Relaxed structures from a DFT study of Cu substituting for Si at the coincidence interface of Pnma NiSi(010) with Ta-terminated WC-type TaN(0001)

They can include metastable forms and reference structures, such as a clean host or a free molecule. Learned potentials proposed many of the starting structures, and made any amorphous part.

A periodic cell (CuN57Ni72Si71Ta76), relaxed in r2SCAN with the first 58 atoms held:
277
Lattice="5.1101 5.5699 0 -15.3303 11.1397 0 -0.7997 1.3897 23.2833" pbc="T T T"
Ni -5.706 10.782 0.133
Si 3.203 4.311 0.188
Ni 1.537 6.147 0.25
Si -11.714 9.911 0.244
Ni -13.407 11.469 0.21
Si -9.02 13.521 0.212
Ni -1.057 0.913 0.331
Si 0.641 2.353 0.281
Si -1.726 4.547 0.31
Si -9.802 7.371 0.289
Si -7.123 8.72 0.261
Ni -8.191 11.133 0.304
Ni -10.764 12.067 0.304
Ni -5.947 6.6 0.428
Ni -0.877 6.773 0.406
Si -4.217 8.342 0.368
Si -1.801 9.191 0.352
Ni -3.2 11.145 0.428
Ni -3.438 6.082 0.469
Si 0.846 8.458 0.471
N -1.903 2.437 19.924
N 2.139 5.364 19.903
N 0.242 7.666 19.917
N -12.416 11.509 19.925
N -9.488 11.824 19.906
N -6.497 12.125 19.926
N -14.309 13.854 19.919
N -11.359 14.149 19.904
N -8.415 14.457 19.9
N -10.294 16.795 19.917
N -3.801 4.75 19.964
N -0.84 5.051 19.951
N -5.695 7.109 19.98
N -2.747 7.384 19.996
N -10.554 9.184 19.959
N -7.588 9.476 19.951
N -4.634 9.766 19.971
N -1.7 10.045 20.001
N -3.565 12.411 19.983
Ta 1.862 7.042 21.324
Ta -7.904 11.197 21.326
Ta -9.766 13.466 21.331
Ta -0.34 1.745 21.382
Ta 0.819 4.392 21.363
Ta -4.139 6.348 21.449
Ta -1.116 6.737 21.421
Ta -5.986 8.781 21.414
Ta -0.087 9.301 21.376
Ta -4.951 11.445 21.409
Ta -12.706 13.131 21.354
Ta -6.839 13.784 21.362
Ta -11.604 15.769 21.408
Ta -8.736 16.132 21.385
Ta -2.147 4.115 21.474
Ta -7.13 6.185 21.466
Ta -8.928 8.512 21.467
Ta -3.072 9.076 21.471
Ta -10.824 10.837 21.452
Ni -10.802 14.231 1.748
Si -7.134 12.467 1.811
Si -12.508 12.726 1.821
Si -9.956 16.382 1.755
Ni 1.776 3.731 1.893
Si 0.143 5.36 1.942
Si -9.841 10.758 1.922
Ni -8.219 14.834 1.858
Ni -0.774 3.162 1.951
Si 2.62 7.232 1.95
Ni -10.762 8.626 1.972
Ni -3.247 3.916 2.14
Si -4.969 5.405 2.117
Si -7.441 6.966 2.131
Ni -5.74 8.619 2.13
Si -2.353 7.168 2.159
Ni -0.65 8.72 2.228
Ni -8.209 9.217 2.207
Si -4.832 10.804 2.188
Ni -3.177 9.318 2.266
Ni -0.757 0.961 3.452
Si 3.482 4.336 3.451
Ni -13.495 11.423 3.505
Ni -10.906 12.117 3.484
Si -9.214 13.611 3.499
Si 0.926 2.469 3.555
Ni 1.802 5.897 3.626
Si -11.789 9.922 3.56
Ni -8.34 11.425 3.63
Si -1.593 4.435 3.707
Si -9.281 7.993 3.729
Ni -3.303 5.914 3.825
Ni -0.727 6.599 3.762
Si 0.963 8.119 3.793
Si -6.673 9.865 3.816
Ni -5.839 12.077 3.761
Ni -5.851 6.564 3.895
Si -4.197 8.09 3.882
Si -1.577 9.959 3.881
Ni -3.294 11.407 3.875
Ni -10.86 14.232 5.146
Si -10.004 16.416 5.136
Ni 1.936 3.76 5.224
Si 2.834 7.181 5.239
Si -10.017 10.852 5.219
Si -12.531 12.711 5.154
Ni -8.315 14.902 5.204
Ni -0.603 3.121 5.264
Si 0.278 5.305 5.348
Ni -10.898 8.655 5.312
Si -7.469 12.718 5.306
Ni -3.15 3.811 5.433
Ni -8.351 9.313 5.358
Si -4.855 5.315 5.546
Si -7.446 7.14 5.525
Si -2.303 7.188 5.473
Ni -0.606 8.694 5.502
Ni -3.2 9.331 5.548
Si -4.927 10.823 5.491
Ni -5.766 8.653 5.595
Ni -0.689 0.99 6.827
Ni -13.503 11.456 6.824
Si 0.96 2.527 6.934
Ni 1.934 5.903 6.921
Si -11.824 9.937 6.938
Ni -8.497 11.466 6.934
Ni -10.984 12.14 6.873
Si -9.311 13.673 6.875
Si -11.782 15.456 6.88
Si -1.467 4.429 7.014
Si -9.388 8.025 7.018
Ni -3.194 5.91 7.146
Ni -0.609 6.611 7.059
Si 1.062 8.121 7.129
Si -6.869 9.943 7.129
Ni -3.327 11.398 7.123
Ni -5.952 12.11 7.104
Ni -5.816 6.551 7.249
Si -1.549 9.951 7.215
Si -4.122 8.104 7.305
Ni -8.326 14.955 8.527
Si -10.006 16.465 8.453
Ni 2.014 3.722 8.559
Si 2.99 7.114 8.599
Ni -8.498 9.251 8.635
Si -10.061 10.931 8.599
Si -12.539 12.658 8.555
Si -7.64 12.75 8.638
Ni -10.83 14.225 8.592
Ni -0.475 3.271 8.672
Ni -3.004 3.806 8.688
Si 0.53 5.443 8.717
Ni -11.022 8.684 8.74
Ni -5.917 8.675 8.704
Si -7.631 7.14 8.785
Si -2.153 7.169 8.76
Si -4.949 10.858 8.775
Ni -0.436 8.778 8.853
Ni -3.083 9.429 8.879
Si -4.688 5.493 9.022
Ni -13.64 11.488 10.177
Ni 2.314 5.596 10.416
Cu -4.095 7.725 10.387
Ni -11.101 12.147 10.36
Si 0.852 2.628 10.492
Ni -2.866 5.665 10.461
Ni -6.151 6.82 10.48
Si -9.87 7.682 10.514
Si -12.045 9.937 10.514
Ni -3.345 11.502 10.544
Ni -6.482 11.847 10.524
Si -12.062 14.559 10.499
Si -9.456 14.71 10.483
Ni -1.785 2.463 10.643
Si -0.876 4.646 10.594
Si 4.511 6.024 10.598
Ni 0.222 6.752 10.606
Si -7.305 9.543 10.604
Si -1.443 10.176 10.646
Si -8.795 12.169 10.643
Si -3.927 3.382 10.689
Ni -9.701 9.943 10.681
Ni -1.829 7.993 10.781
Ni -5.047 9.809 10.75
Ta -12.727 13.167 12.636
Ta 0.746 4.39 12.679
Ta -4.127 6.406 12.712
Ta 1.815 6.998 12.708
Ta -3.085 9.121 12.714
Ta -13.793 10.517 12.686
Ta -9.755 13.469 12.722
Ta -6.724 13.778 12.657
Ta -11.644 15.831 12.738
Ta -0.338 1.758 12.795
Ta -2.284 4.084 12.768
Ta -7.049 6.105 12.81
Ta -1.194 6.63 12.751
Ta -8.839 8.477 12.77
Ta -5.975 8.737 12.788
Ta -0.147 9.297 12.801
Ta -10.804 10.889 12.765
Ta -7.845 11.122 12.773
Ta -4.916 11.438 12.756
N -1.943 2.409 14.198
N 1.027 2.725 14.186
N -3.854 4.748 14.22
N -0.872 5.029 14.209
N 2.101 5.358 14.174
N -8.655 6.812 14.237
N -5.699 7.09 14.248
N -2.782 7.396 14.184
N 0.196 7.653 14.204
N -10.518 9.169 14.172
N -7.553 9.453 14.24
N -4.643 9.756 14.22
N -1.704 10.03 14.241
N -12.425 11.502 14.161
N -9.442 11.805 14.208
N -6.487 12.105 14.197
N -11.364 14.144 14.159
N -8.364 14.444 14.156
N -10.267 16.786 14.189
Ta -0.326 1.735 15.623
Ta -2.222 4.07 15.636
Ta 0.747 4.371 15.602
Ta -4.104 6.414 15.64
Ta -1.151 6.706 15.632
Ta 1.817 7.006 15.612
Ta -8.93 8.482 15.643
Ta -3.032 9.054 15.645
Ta -0.074 9.342 15.649
Ta -10.813 10.828 15.618
Ta -7.85 11.126 15.632
Ta -4.9 11.413 15.646
Ta -12.699 13.17 15.589
Ta -9.736 13.469 15.602
Ta -6.773 13.765 15.596
Ta -11.624 15.805 15.605
Ta -8.661 16.104 15.597
Ta -7.059 6.127 15.672
Ta -5.977 8.768 15.66
N 2.098 5.348 17.047
N -12.425 11.511 17.045
N -14.304 13.858 17.048
N -11.351 14.148 17.038
N -8.388 14.449 17.04
N -10.271 16.784 17.05
N -1.937 2.421 17.064
N -3.828 4.758 17.09
N -0.865 5.053 17.073
N -5.705 7.104 17.109
N -2.756 7.397 17.094
N 0.206 7.689 17.075
N -10.545 9.172 17.064
N -7.585 9.461 17.087
N -4.626 9.749 17.098
N -1.679 10.034 17.108
N -9.469 11.808 17.056
N -6.506 12.109 17.066
N -3.551 12.395 17.101
Ta -0.325 1.743 18.497
Ta -2.207 4.082 18.532
Ta 0.754 4.376 18.498
Ta -4.096 6.42 18.55
Ta -1.138 6.713 18.527
Ta 1.831 7.014 18.49
Ta -8.936 8.492 18.54
Ta -5.978 8.774 18.543
Ta -0.061 9.35 18.53
Ta -10.822 10.83 18.514
Ta -7.861 11.128 18.5
Ta -4.901 11.42 18.533
Ta -12.702 13.174 18.484
Ta -9.747 13.473 18.477
Ta -6.784 13.772 18.501
Ta -11.624 15.812 18.492
Ta -8.666 16.108 18.492
Ta -7.056 6.134 18.561
Ta -3.021 9.06 18.557

A slab (CuN57Ni72Si71Ta76), relaxed in r2SCAN with the first 58 atoms held:
277
Lattice="5.1101 5.5699 0 -15.3303 11.1397 0 0 0 34.4" pbc="T T F"
N -0.074 0.085 13.691
N -1.903 2.437 13.698
N 1.021 2.714 13.693
N -3.801 4.75 13.738
N -0.84 5.051 13.725
N 2.139 5.364 13.677
N 0.242 7.666 13.691
N -10.554 9.184 13.733
N -7.588 9.476 13.725
N -4.634 9.766 13.745
N -12.416 11.509 13.699
N -9.488 11.824 13.68
N -6.497 12.125 13.7
N -11.359 14.149 13.678
N -8.415 14.457 13.674
N -8.675 6.841 13.757
N -5.695 7.109 13.754
N -2.747 7.384 13.77
N -1.7 10.045 13.775
Ta 0.819 4.392 15.137
Ta 1.862 7.042 15.098
Ta -7.904 11.197 15.1
Ta -12.706 13.131 15.128
Ta -9.766 13.466 15.105
Ta -6.839 13.784 15.136
Ta -0.34 1.745 15.156
Ta -2.147 4.115 15.248
Ta 3.726 4.629 15.182
Ta -7.13 6.185 15.24
Ta -4.139 6.348 15.224
Ta -1.116 6.737 15.195
Ta -8.928 8.512 15.241
Ta -5.986 8.781 15.188
Ta -3.072 9.076 15.245
Ta -0.087 9.301 15.15
Ta -13.846 10.562 15.159
Ta -10.824 10.837 15.226
Ta -4.951 11.445 15.183
Si 2.403 5.701 17.246
Ni -6.505 12.171 17.19
Ni 1.123 1.718 17.268
Si -0.159 3.743 17.339
Ni 0.737 7.537 17.307
Si -10.601 8.76 17.346
Si -7.922 10.109 17.319
Si -12.514 11.301 17.301
Si -9.82 14.911 17.269
Ni -1.857 2.303 17.388
Si -2.525 5.937 17.367
Si -5.017 9.732 17.426
Si -2.6 10.581 17.409
Ni -8.991 12.522 17.361
Ni -11.563 13.456 17.361
Si -5.064 4.278 17.529
Ni -9.11 6.964 17.486
Ni -4.237 7.472 17.526
Ni -6.747 7.99 17.485
Ni -1.676 8.162 17.463
Cu -5.625 7.101 4.611
Ta -0.317 1.745 6.503
Ta -5.171 3.8 6.528
Ta -2.204 4.088 6.524
Ta 0.76 4.383 6.508
Ta 3.72 4.675 6.5
Ta -7.067 6.12 6.535
Ta -4.055 6.414 6.544
Ta -1.126 6.727 6.531
Ta 1.827 7.023 6.512
Ta -8.911 8.478 6.52
Ta -5.974 8.803 6.535
Ta -3.017 9.064 6.536
Ta -13.758 10.536 6.502
Ta -10.795 10.824 6.51
Ta -7.836 11.118 6.522
Ta -4.883 11.413 6.537
Ta -12.683 13.174 6.501
Ta -9.72 13.466 6.502
Ta -6.759 13.76 6.514
N -0.049 0.084 7.969
N -1.935 2.429 7.982
N 1.026 2.722 7.971
N -3.812 4.764 8.007
N -0.859 5.067 7.991
N 2.099 5.361 7.974
N -8.661 6.822 8.007
N -5.7 7.113 7.997
N -2.733 7.408 8.013
N 0.214 7.709 7.993
N -10.53 9.167 7.984
N -7.583 9.466 8
N -4.618 9.757 8.011
N -1.67 10.038 8.007
N -12.417 11.514 7.971
N -9.46 11.807 7.978
N -6.502 12.101 7.993
N -11.344 14.153 7.967
N -8.382 14.446 7.972
Ta -0.329 1.746 9.38
Ta -5.173 3.795 9.414
Ta -2.213 4.089 9.404
Ta 0.745 4.384 9.386
Ta 3.705 4.677 9.376
Ta -7.052 6.139 9.422
Ta -4.097 6.432 9.423
Ta -1.139 6.728 9.411
Ta 1.821 7.023 9.388
Ta -8.934 8.486 9.409
Ta -5.976 8.775 9.418
Ta -3.02 9.07 9.427
Ta -13.776 10.54 9.378
Ta -10.817 10.832 9.388
Ta -7.859 11.125 9.398
Ta -4.9 11.417 9.416
Ta -12.701 13.178 9.377
Ta -9.742 13.471 9.377
Ta -6.781 13.764 9.392
N -0.055 0.083 10.825
N -1.932 2.432 10.836
N 1.022 2.723 10.825
N 2.1 5.359 10.825
N -10.543 9.173 10.845
N -12.426 11.514 10.829
N -9.472 11.807 10.832
N -6.507 12.105 10.845
N -11.352 14.156 10.82
N -8.392 14.451 10.825
N -3.821 4.77 10.867
N -0.863 5.066 10.852
N -8.66 6.827 10.87
N -5.706 7.113 10.874
N -2.748 7.408 10.876
N 0.211 7.704 10.85
N -7.586 9.461 10.856
N -4.627 9.754 10.872
N -1.674 10.047 10.879
Ta -0.326 1.746 12.269
Ta -5.168 3.787 12.302
Ta -2.205 4.087 12.305
Ta 0.755 4.381 12.274
Ta 3.706 4.676 12.267
Ta -7.055 6.138 12.329
Ta -4.094 6.426 12.325
Ta -1.135 6.72 12.303
Ta 1.833 7.02 12.264
Ta -8.935 8.492 12.311
Ta -5.978 8.777 12.312
Ta -3.019 9.066 12.332
Ta -13.778 10.54 12.27
Ta -10.822 10.831 12.289
Ta -7.861 11.127 12.273
Ta -4.901 11.421 12.306
Ta -12.703 13.177 12.262
Ta -9.748 13.474 12.254
Ta -6.784 13.772 12.279
Si -0.544 1.054 18.805
Ni 3.729 4.475 18.803
Si 2.022 2.975 18.876
Ni -14.127 10.654 18.909
Si -7.941 13.863 18.869
Si -3.298 3.031 19.012
Ni -1.585 4.534 19.005
Ni 0.97 5.112 18.956
Si -0.665 6.733 18.993
Ni -11.557 10.011 19.028
Si -10.636 12.144 18.976
Ni -4.056 5.281 19.212
Si -5.772 6.773 19.163
Si -8.236 8.348 19.19
Si -3.159 8.532 19.222
Ni -6.537 10.001 19.184
Si -5.62 12.188 19.241
Ni -1.455 10.082 19.287
Ni -9.004 10.607 19.262
Ni -3.976 10.688 19.325
Ni 1.035 1.658 20.545
Ni -1.572 2.329 20.519
Si 2.686 5.703 20.511
Ni -11.7 13.505 20.531
Si -10.007 15.002 20.548
Si 0.109 3.832 20.6
Si -12.58 11.31 20.611
Ni 0.988 7.249 20.679
Ni -9.133 12.816 20.686
Si -4.962 3.886 20.847
Si -2.408 5.779 20.776
Ni -1.543 7.944 20.822
Si -10.071 9.373 20.775
Si -7.458 11.268 20.847
Ni -6.633 13.468 20.818
Si -7.49 5.745 20.94
Ni -9.195 7.213 20.934
Ni -4.112 7.263 20.894
Ni -6.652 7.917 20.948
Si -4.992 9.438 20.921
Si -0.582 1.073 22.193
Si 2.002 2.934 22.196
Ni 3.679 4.458 22.193
Si -3.103 2.927 22.323
Ni -1.429 4.444 22.328
Ni 1.118 5.119 22.256
Ni -14.215 10.727 22.255
Si -10.809 12.245 22.269
Si -8.267 14.132 22.343
Si -0.554 6.639 22.405
Ni -11.682 10.053 22.369
Ni -9.131 10.707 22.384
Ni -3.986 5.13 22.494
Si -3.119 8.518 22.538
Si -5.709 12.199 22.532
Si -5.68 6.639 22.593
Si -8.24 8.524 22.566
Ni -6.557 10.022 22.596
Ni -1.43 10.025 22.573
Ni -4.004 10.688 22.595
Ni 1.02 1.693 23.879
Ni -1.478 2.309 23.905
Si 0.186 3.851 23.946
Si 2.732 5.658 23.92
Ni -11.779 13.527 23.895
Ni 1.086 7.205 23.991
Si -12.637 11.34 23.999
Ni -9.249 12.866 23.954
Si -10.095 15.084 23.97
Si -2.347 5.724 24.073
Ni -1.464 7.909 24.136
Si -10.145 9.462 24.059
Si -7.605 11.342 24.145
Ni -6.708 13.532 24.103
Si -4.877 3.84 24.189
Ni -9.227 7.235 24.181
Ni -4.039 7.218 24.202
Si -7.513 5.692 24.3
Ni -6.642 7.884 24.278
Si -4.97 9.415 24.278
Si -0.602 0.985 25.554
Si -2.898 2.824 25.618
Ni 3.636 4.418 25.563
Ni -1.326 4.471 25.609
Ni 1.168 5.065 25.596
Ni -14.175 10.759 25.619
Si -10.801 12.434 25.628
Si -8.354 14.196 25.643
Si 1.956 2.85 25.666
Ni -11.725 10.143 25.735
Ni -9.229 10.756 25.672
Si -0.406 6.623 25.766
Si -8.382 8.642 25.774
Si -3.036 8.558 25.791
Ni -6.661 10.072 25.796
Si -5.803 12.229 25.772
Ni -3.873 5.037 25.886
Si -5.596 6.544 25.899
Ni -1.297 9.981 25.934
Ni -4.073 10.732 25.91
Ni 0.8 1.608 27.213
Ni 1.453 7.035 27.231
Ni -6.76 7.948 27.157
Ni -3.975 7.246 27.299
Ni -9.347 7.353 27.293
Ni -1.382 7.818 27.344
Ni -6.909 13.513 27.273
Ni -11.752 13.696 27.317
Si 0.086 3.757 27.382
Si -2.222 5.79 27.429
Si -12.674 11.535 27.353
Si -4.693 3.52 27.47
Si -7.562 5.958 27.495
Si -10.233 9.385 27.457
Si 2.428 4.766 27.574
Si -5.092 9.261 27.583
Si -8.08 11.483 27.604
Ni -2.391 3.606 27.708
Ni -10.406 11.566 27.708
Si -9.417 13.624 27.709
Si -1.433 1.512 27.833
Ni -2.959 9.49 27.891
Ni -5.926 11.259 27.853

A slab (CuN57Ni72Si71Ta76), relaxed in r2SCAN with the first 58 atoms held:
277
Lattice="5.1101 5.5699 0 -15.3303 11.1397 0 0 0 34.4" pbc="T T F"
N -0.074 0.085 13.691
N -1.903 2.437 13.698
N 1.021 2.714 13.693
N -3.801 4.75 13.738
N -0.84 5.051 13.725
N 2.139 5.364 13.677
N 0.242 7.666 13.691
N -10.554 9.184 13.733
N -7.588 9.476 13.725
N -4.634 9.766 13.745
N -12.416 11.509 13.699
N -9.488 11.824 13.68
N -6.497 12.125 13.7
N -11.359 14.149 13.678
N -8.415 14.457 13.674
N -8.675 6.841 13.757
N -5.695 7.109 13.754
N -2.747 7.384 13.77
N -1.7 10.045 13.775
Ta 0.819 4.392 15.137
Ta 1.862 7.042 15.098
Ta -7.904 11.197 15.1
Ta -12.706 13.131 15.128
Ta -9.766 13.466 15.105
Ta -6.839 13.784 15.136
Ta -0.34 1.745 15.156
Ta -2.147 4.115 15.248
Ta 3.726 4.629 15.182
Ta -7.13 6.185 15.24
Ta -4.139 6.348 15.224
Ta -1.116 6.737 15.195
Ta -8.928 8.512 15.241
Ta -5.986 8.781 15.188
Ta -3.072 9.076 15.245
Ta -0.087 9.301 15.15
Ta -13.846 10.562 15.159
Ta -10.824 10.837 15.226
Ta -4.951 11.445 15.183
Si 2.403 5.701 17.246
Ni -6.505 12.171 17.19
Ni 1.123 1.718 17.268
Si -0.159 3.743 17.339
Ni 0.737 7.537 17.307
Si -10.601 8.76 17.346
Si -7.922 10.109 17.319
Si -12.514 11.301 17.301
Si -9.82 14.911 17.269
Ni -1.857 2.303 17.388
Si -2.525 5.937 17.367
Si -5.017 9.732 17.426
Si -2.6 10.581 17.409
Ni -8.991 12.522 17.361
Ni -11.563 13.456 17.361
Si -5.064 4.278 17.529
Ni -9.11 6.964 17.486
Ni -4.237 7.472 17.526
Ni -6.747 7.99 17.485
Ni -1.676 8.162 17.463
Cu -8.292 14.432 4.581
Ta -0.315 1.749 6.507
Ta -5.159 3.798 6.536
Ta -2.201 4.096 6.522
Ta 0.759 4.391 6.509
Ta 3.722 4.677 6.492
Ta -7.034 6.134 6.544
Ta -4.082 6.434 6.542
Ta -1.126 6.733 6.53
Ta 1.834 7.026 6.513
Ta -8.912 8.473 6.531
Ta -5.963 8.77 6.539
Ta -3.005 9.069 6.544
Ta -13.776 10.565 6.497
Ta -10.81 10.817 6.501
Ta -7.848 11.116 6.513
Ta -4.881 11.404 6.537
Ta -12.687 13.178 6.502
Ta -9.754 13.447 6.493
Ta -6.733 13.733 6.517
N -0.056 0.093 7.971
N -1.937 2.436 7.982
N 1.022 2.728 7.974
N -3.819 4.776 8.005
N -0.86 5.072 7.99
N 2.102 5.363 7.973
N -8.65 6.818 8.008
N -5.699 7.114 8.014
N -2.743 7.412 8.011
N 0.215 7.708 7.996
N -10.522 9.161 7.988
N -7.575 9.458 7.995
N -4.619 9.749 8.011
N -1.666 10.048 8.014
N -12.417 11.518 7.971
N -9.463 11.792 7.97
N -6.491 12.085 7.993
N -11.353 14.155 7.967
N -8.385 14.442 7.955
Ta -0.331 1.749 9.383
Ta -5.173 3.797 9.415
Ta -2.214 4.093 9.403
Ta 0.746 4.386 9.386
Ta 3.705 4.678 9.375
Ta -7.054 6.139 9.428
Ta -4.097 6.434 9.425
Ta -1.139 6.73 9.409
Ta 1.821 7.025 9.388
Ta -8.933 8.483 9.412
Ta -5.976 8.776 9.421
Ta -3.021 9.07 9.428
Ta -13.775 10.537 9.375
Ta -10.817 10.828 9.387
Ta -7.858 11.121 9.394
Ta -4.899 11.414 9.416
Ta -12.701 13.178 9.378
Ta -9.74 13.469 9.371
Ta -6.782 13.761 9.39
N -0.055 0.084 10.825
N -1.933 2.434 10.836
N 1.021 2.724 10.826
N 2.1 5.36 10.825
N -10.544 9.172 10.845
N -12.426 11.513 10.828
N -9.472 11.806 10.829
N -6.507 12.103 10.843
N -11.352 14.156 10.819
N -8.393 14.45 10.82
N -3.821 4.772 10.867
N -0.863 5.067 10.851
N -8.66 6.826 10.872
N -5.705 7.113 10.878
N -2.748 7.409 10.877
N 0.211 7.704 10.851
N -7.586 9.46 10.856
N -4.626 9.753 10.873
N -1.673 10.047 10.882
Ta -0.326 1.747 12.269
Ta -5.168 3.788 12.303
Ta -2.205 4.088 12.305
Ta 0.755 4.381 12.274
Ta 3.706 4.676 12.266
Ta -7.055 6.138 12.331
Ta -4.094 6.426 12.326
Ta -1.135 6.72 12.303
Ta 1.833 7.02 12.264
Ta -8.935 8.492 12.311
Ta -5.978 8.777 12.313
Ta -3.019 9.065 12.333
Ta -13.778 10.54 12.268
Ta -10.822 10.831 12.288
Ta -7.862 11.127 12.271
Ta -4.901 11.421 12.306
Ta -12.702 13.176 12.261
Ta -9.748 13.473 12.252
Ta -6.784 13.772 12.278
Si -0.544 1.055 18.805
Ni 3.729 4.475 18.803
Si 2.022 2.975 18.876
Ni -14.127 10.653 18.909
Si -7.941 13.862 18.87
Si -3.298 3.03 19.012
Ni -1.585 4.534 19.005
Ni 0.97 5.111 18.956
Si -0.665 6.733 18.993
Ni -11.558 10.011 19.028
Si -10.637 12.144 18.976
Ni -4.056 5.281 19.212
Si -5.772 6.773 19.163
Si -8.236 8.347 19.19
Si -3.16 8.531 19.222
Ni -6.537 10.001 19.184
Si -5.621 12.188 19.241
Ni -1.455 10.082 19.287
Ni -9.004 10.607 19.263
Ni -3.976 10.688 19.325
Ni 1.034 1.658 20.546
Ni -1.572 2.329 20.519
Si 2.686 5.703 20.512
Ni -11.701 13.505 20.532
Si -10.008 15.002 20.549
Si 0.109 3.832 20.601
Si -12.581 11.309 20.611
Ni 0.988 7.249 20.68
Ni -9.133 12.816 20.687
Si -4.962 3.886 20.848
Si -2.408 5.779 20.776
Ni -1.543 7.944 20.823
Si -10.072 9.373 20.776
Si -7.458 11.268 20.847
Ni -6.633 13.468 20.818
Si -7.491 5.744 20.94
Ni -9.196 7.213 20.934
Ni -4.112 7.263 20.895
Ni -6.652 7.917 20.948
Si -4.992 9.438 20.921
Si -0.582 1.073 22.194
Si 2.002 2.934 22.196
Ni 3.679 4.458 22.194
Si -3.103 2.927 22.324
Ni -1.429 4.444 22.328
Ni 1.118 5.119 22.257
Ni -14.216 10.727 22.255
Si -10.809 12.245 22.269
Si -8.267 14.132 22.344
Si -0.555 6.639 22.406
Ni -11.682 10.053 22.369
Ni -9.131 10.707 22.385
Ni -3.986 5.13 22.495
Si -3.119 8.518 22.539
Si -5.709 12.199 22.533
Si -5.681 6.639 22.593
Si -8.241 8.523 22.566
Ni -6.557 10.022 22.596
Ni -1.43 10.024 22.574
Ni -4.005 10.688 22.595
Ni 1.02 1.693 23.88
Ni -1.478 2.309 23.906
Si 0.186 3.851 23.947
Si 2.732 5.658 23.921
Ni -11.779 13.527 23.896
Ni 1.086 7.204 23.991
Si -12.637 11.34 24
Ni -9.249 12.866 23.954
Si -10.095 15.084 23.971
Si -2.347 5.724 24.074
Ni -1.464 7.909 24.137
Si -10.146 9.462 24.059
Si -7.605 11.342 24.145
Ni -6.708 13.531 24.104
Si -4.877 3.84 24.189
Ni -9.228 7.235 24.181
Ni -4.04 7.218 24.203
Si -7.514 5.692 24.3
Ni -6.642 7.884 24.278
Si -4.97 9.415 24.278
Si -0.602 0.985 25.555
Si -2.898 2.824 25.619
Ni 3.636 4.418 25.564
Ni -1.326 4.471 25.61
Ni 1.168 5.065 25.597
Ni -14.175 10.759 25.619
Si -10.801 12.433 25.629
Si -8.354 14.196 25.644
Si 1.956 2.85 25.667
Ni -11.725 10.143 25.736
Ni -9.229 10.756 25.673
Si -0.406 6.623 25.767
Si -8.383 8.641 25.774
Si -3.037 8.558 25.792
Ni -6.661 10.072 25.797
Si -5.803 12.229 25.773
Ni -3.873 5.037 25.887
Si -5.596 6.544 25.9
Ni -1.298 9.982 25.935
Ni -4.073 10.732 25.91
Ni 0.799 1.608 27.214
Ni 1.454 7.035 27.232
Ni -6.761 7.948 27.159
Ni -3.976 7.246 27.3
Ni -9.347 7.352 27.294
Ni -1.383 7.818 27.345
Ni -6.908 13.513 27.274
Ni -11.752 13.696 27.318
Si 0.086 3.758 27.383
Si -2.222 5.79 27.429
Si -12.675 11.535 27.353
Si -4.694 3.52 27.471
Si -7.563 5.958 27.496
Si -10.233 9.385 27.458
Si 2.428 4.766 27.575
Si -5.092 9.26 27.584
Si -8.081 11.483 27.604
Ni -2.392 3.606 27.708
Ni -10.406 11.566 27.708
Si -9.417 13.624 27.711
Si -1.433 1.512 27.834
Ni -2.959 9.49 27.892
Ni -5.926 11.259 27.854
